Within HSE06, MgCoIrSn in F-43m is found to have a calculated band gap E_g of 0.0 eV. Sr2Rh3Ga in #166 was studied in r2SCAN, where its C11 equals 168 GPa, its C12 equals 69.7 GPa, its C13 equals 67.9 GPa, its C33 equals 179 GPa, its C44 equals 31.2 GPa and its C14 equals 3.4 GPa. Within r2SCAN, WMn2Ni9 in #123 is found to have a shortest Mn–Ni bond length of 2.49 Å, a nearest-neighbour spacing d(Ni–Ni) of 2.52 Å and a shortest W–Ni bond length of 2.52 Å. Mn2AgAl3 in #123 was studied in r2SCAN, where its d ln M/d ln V equals 1.08 and its bulk modulus of elasticity equals 101 GPa. Cs3AlSb2 in #72 was studied in r²SCAN+rVV10, where its energy separation between the two highest valence bands equals 0.16 eV. Tl8HfMo6O24 in #12 was studied in r2SCAN, where its D_calc equals 6.53 g cm⁻³. Within r²SCAN+rVV10, CsRbCaBr4 in #107 is found to have a mean atoms-in-molecules (AIM) basin volume for Cs of 40.4 Å³, a mean atoms-in-molecules (AIM) basin volume for Rb of 31.7 Å³, a mean atoms-in-molecules (AIM) basin volume for Ca of 13.0 Å³ and a mean atoms-in-molecules (AIM) basin volume for Br of 43.8 Å³. Within r2SCAN, Cu2PtGa in #123 is found to have a shear modulus G of 50.6 GPa, a modulus of elasticity of 139 GPa, a negative ratio of transverse to axial strain of 0.37, a D_calc of 12.4 g cm⁻³, a bulk modulus of elasticity of 178 GPa and a universal elastic anisotropy (A_U) of 0.86. Sc2Mg3Ru in #123 was studied in r2SCAN, where its imaginary part of the interband dielectric function at 3 eV equals 11 and its imaginary part of the interband dielectric function at 5 eV equals 4.4. Mn5Ru3 in #47 was studied in r2SCAN, where its plasma frequency equals 3.70 eV, its Fermi velocity v_F (rms) equals 3.44 ×10⁵ m/s, its electrical resistivity times electron MFP equals 14.1 ×10⁻¹⁶ Ω m², its smallest principal plasma frequency equals 3.27 eV, its ω_p,max equals 4.25 eV and its ρλ product along the best axis equals 11.3 ×10⁻¹⁶ Ω m². Within r2SCAN, Y4Mg3Pt2 in #10 is found to have a mean atoms-in-molecules (AIM) basin volume for Y of 20.3 Å³, a mean atoms-in-molecules (AIM) basin volume for Mg of 25.0 Å³ and a mean atoms-in-molecules (AIM) basin volume for Pt of 35.9 Å³. Within r2SCAN, Co2VGe in #194 is found to have a net magnetic moment μ of 0.0 μB/atom. Within r²SCAN+U, Mn3O5F in #12 is found to have a d ln M/d ln V of 0.49 and a bulk modulus of elasticity of 204 GPa. Within r2SCAN, Ca5Si3F in #140 is found to have a principal component of the electric field gradient at the fluorine site of 0.87 ×10²¹ V/m² and an electric field gradient asymmetry η at the fluorine nucleus of 0.00. Within r²SCAN + SOC, YCoNiGe2 in #119 is found to have a μ_orb of Co (spins ∥ c) of 0.052 μB, a μ_orb of Ni (spins ∥ c) of 0.017 μB, a local orbital moment on Co for spin quantisation along the a axis of 0.051 μB and a local orbital moment on Ni for spin quantisation along the a axis of 0.006 μB. HfRh3Ga2 in #164 was studied in r2SCAN, where its ρλ product along the least favorable axis equals 25.1 ×10⁻¹⁶ Ω m².